Calculated properties

At the DFT (r2SCAN) level, the (001) facet of Mg2K4OSe3 in Cm shows a surface energy γ of 0.21 J/m².